Computed values

We ran r2SCAN on an In atom (neighbours O at 2.10, 2.10, 2.16, 2.17, 2.21 and 2.45 Å; nearest metal Ga at 3.06 Å; 5.3 Å from the defect) at an O vacancy with one H 4.1 Å away (charge 0; as H on metal; the missing O was bonded to 2 In, 1 Ga and 1 Zn; the metals nearest to the vacant site are In at 1.9 Å, In at 2.1 Å, Zn at 2.2 Å, Ga at 3.3 Å and Ga at 3.4 Å) in am-InGaZnO4 (remark: a learned potential made the glass; it may ionize in a larger cell; this form is never the stable one in HSE06) and found that its net s spin on the atom (in its PAW sphere) is 0.004 electrons, its net p spin on the atom (in its PAW sphere) is 0.001 electrons and its net d spin on the atom (in its PAW sphere) is 0.001 electrons.
When an H atom (neighbours Ga at 1.71 Å (which has 4 O), Zn at 1.74 Å (3 O); nearest O at 2.61 and 2.64 Å) at an O vacancy holding one H (charge 0; as H on metal; the missing O was bonded to 2 Ga and 1 Zn; nearest metals Ga at 1.8 Å, Zn at 2.0 Å, Ga at 2.2 Å, Ga at 2.6 Å and Ga at 2.8 Å) in non-crystalline Ga-Zn oxide of metal composition Ga:Zn = 5:1 is calculated with r2SCAN (remark: a learned potential made the glass; it may ionize in a larger cell; this form is never the stable one in HSE06), the net s spin on the atom (in its PAW sphere) is 0.028 electrons.
We ran LAK on r2SCAN geometries on an O atom (neighbours Ga at 1.93 Å (which has 4 O), Zn at 1.99 Å (4 O), Ga at 2.06 Å (3 O), Ga at 2.19 Å (5 O); 3.43 Å from the defect) at an O vacancy holding one H (charge 0; as H on metal; the missing O was bonded to 2 Ga and 1 Zn; nearest metals Ga at 1.8 Å, Ga at 1.8 Å, Ga at 3.5 Å, Zn at 3.6 Å and Zn at 3.6 Å) in amorphous Ga-Zn oxide (Ga:Zn = 1:1) (remark: a learned potential made the glass; this form is never the stable one in HSE06) and found that its net s spin on the atom (in its PAW sphere) is 0.011 electrons and its net p spin on the atom (in its PAW sphere) is 0.076 electrons.
We ran r2SCAN on a Zn atom (neighbours O at 1.90, 2.00, 2.02 and 2.09 Å; nearest metal Zn at 2.80 Å; 4.15 Å from the defect) at an O vacancy holding two H (charge +1; as H2; the missing O was bonded to 2 Ga and 2 Zn; nearest metals Ga at 2.2 Å, Ga at 2.3 Å, Zn at 2.3 Å, Zn at 2.4 Å and Zn at 3.4 Å) in amorphous Ga-Zn oxide (Ga:Zn = 2:1) (remark: a learned potential made the glass; this form is never the stable one in HSE06) and found that its net s spin on the atom (in its PAW sphere) is 0.002 electrons, its net p spin on the atom (in its PAW sphere) is 0.001 electrons and its net d spin on the atom (in its PAW sphere) is 0.001 electrons.
We ran HSE06 on r2SCAN geometries on an H atom (neighbours Ga at 1.58 Å (which has 3 O), In at 2.16 Å (4 O); nearest O at 2.46 and 2.58 Å) at an O vacancy with one H 3.0 Å away (charge 0; as H on metal; the missing O was bonded to 3 Ga; the metals nearest to the vacant site are Ga at 1.6 Å, Ga at 1.8 Å, Ga at 2.2 Å, Ga at 3.5 Å and Ga at 3.5 Å) in amorphous In-Ga oxide (In:Ga = 1:5) (remark: a learned potential made the glass; this form is never the stable one in HSE06) and found that its net s spin on the atom (in its PAW sphere) is 0.001 electrons.